r2SCAN meta-GGA run on Ti3TaMn2 (P4/mmm) finished: average Bader charge of Ti = 1.08 e, average Bader charge of Ta = -0.75 e, average Bader charge of Mn = -1.25 e
r2SCAN+U run on Ca2LaFe2GaO8 (Pm) finished: average Bader charge of Ca = 1.59 e, average Bader charge of La = 2.15 e, average Bader charge of Fe = 1.83 e, average Bader charge of Ga = 1.98 e, average Bader charge of O = -1.37 e
r2SCAN meta-GGA run on CaPt4Ga2Al (R-3m) finished: average Bader charge of Ca = 1.45 e, average Bader charge of Pt = -1.27 e, average Bader charge of Ga = 0.69 e, average Bader charge of Al = 2.24 e
r2SCAN meta-GGA run on La4RhPt2 (C2/m) finished: average Bader charge of La = 1.23 e, average Bader charge of Rh = -1.48 e, average Bader charge of Pt = -1.72 e
r2SCAN meta-GGA run on Ba3LaV3O12 (Cm) finished: average Bader charge of Ba = 1.63 e, average Bader charge of La = 2.27 e, average Bader charge of V = 2.22 e, average Bader charge of O = -1.15 e
r2SCAN meta-GGA run on Sc2PtSn2 (C2/m) finished: average Bader charge of Sc = 1.54 e, average Bader charge of Pt = -1.88 e, average Bader charge of Sn = -0.60 e
r2SCAN+rVV10 run on ZnAu2F8 (C2/m) finished: average Bader charge of Zn = 1.56 e, average Bader charge of Au = 1.58 e, average Bader charge of F = -0.59 e
r2SCAN meta-GGA run on NbRuPdPt (Pmmm) finished: average Bader charge of Nb = 1.52 e, average Bader charge of Ru = -0.25 e, average Bader charge of Pd = -0.40 e, average Bader charge of Pt = -0.87 e
r2SCAN+rVV10 run on Na2BaCeBr8 (P2/m) finished: average Bader charge of Na = 0.88 e, average Bader charge of Ba = 1.57 e, average Bader charge of Ce = 2.06 e, average Bader charge of Br = -0.68 e
r2SCAN meta-GGA run on Mg3ZrIr4 (Im-3m) finished: average Bader charge of Mg = 1.62 e, average Bader charge of Zr = 1.74 e, average Bader charge of Ir = -1.65 e
r2SCAN meta-GGA run on Ti6MoBi2 (P-62m) finished: average Bader charge of Ti = 0.96 e, average Bader charge of Mo = -2.47 e, average Bader charge of Bi = -1.63 e
r2SCAN meta-GGA run on Y2RhIr4Ge3 (P-4m2) finished: average Bader charge of Y = 1.85 e, average Bader charge of Rh = -0.25 e, average Bader charge of Ir = -1.09 e, average Bader charge of Ge = 0.30 e
r2SCAN meta-GGA run on CaNi3As2 (C2/m) finished: average Bader charge of Ca = 1.40 e, average Bader charge of Ni = -0.01 e, average Bader charge of As = -0.68 e
r2SCAN meta-GGA run on Cs4Rb2Zn2O5 (C2/m) finished: average Bader charge of Cs = 0.78 e, average Bader charge of Rb = 0.80 e, average Bader charge of Zn = 1.07 e, average Bader charge of O = -1.37 e
r2SCAN+rVV10 run on Sr2SnSb2 (P4/mbm) finished: average Bader charge of Sr = 1.37 e, average Bader charge of Sn = -0.44 e, average Bader charge of Sb = -1.15 e
r2SCAN meta-GGA run on AgNiTiS3 (P21/m) finished: average Bader charge of Ag = 0.49 e, average Bader charge of Ni = 0.43 e, average Bader charge of Ti = 1.79 e, average Bader charge of S = -0.91 e
r2SCAN meta-GGA run on MnPt12Sn3 (P4/mmm) finished: average Bader charge of Mn = 1.12 e, average Bader charge of Pt = -0.40 e, average Bader charge of Sn = 1.24 e
r2SCAN meta-GGA run on La6Ir3As (P21/m) finished: average Bader charge of La = 1.31 e, average Bader charge of Ir = -2.04 e, average Bader charge of As = -1.75 e
r2SCAN meta-GGA run on Ba2Pd5In3 (Ibam) finished: average Bader charge of Ba = 1.29 e, average Bader charge of Pd = -0.71 e, average Bader charge of In = 0.32 e
r2SCAN meta-GGA run on BaCaSn2O6 (Pmn21) finished: average Bader charge of Ba = 1.56 e, average Bader charge of Ca = 1.62 e, average Bader charge of Sn = 2.57 e, average Bader charge of O = -1.39 e
r2SCAN meta-GGA run on SrPd9Ge2 (I41/amd) finished: average Bader charge of Sr = 1.46 e, average Bader charge of Pd = -0.27 e, average Bader charge of Ge = 0.47 e
r2SCAN meta-GGA run on V6W5Mn (Immm) finished: average Bader charge of V = 0.72 e, average Bader charge of W = -0.81 e, average Bader charge of Mn = -0.32 e
r2SCAN meta-GGA run on ordered Zr3In0.75Ga0.25 (P4/mmm) finished: average Bader charge of Zr = 0.50 e, average Bader charge of In = -1.49 e, average Bader charge of Ga = -1.55 e
r2SCAN meta-GGA run on Ru(TeO3)2 (P21/c) finished: average Bader charge of Ru = 1.92 e, average Bader charge of Te = 2.37 e, average Bader charge of O = -1.11 e